Computed values

Crystal; Space group; Theory; Resistivity at 300 K [μΩ cm]; lab value
W; Im-3m; GGA-PBEsol; 5.1; resistivity 5.6 μΩ cm (bcc)